{"compound": "Cd8Te3SSe4", "space_group": "R3m, rhombohedral", "method": "Stillinger-Weber (force field)", "GH [GPa]": 26.27, "VRH Young's modulus [GPa]": 66.89, "elastic stiffness coefficient c11 [GPa]": 85.25, "elastic stiffness coefficient c12 [GPa]": 31.65, "elastic stiffness coefficient c13 [GPa]": 29.31, "elastic stiffness coefficient c33 [GPa]": 91.53}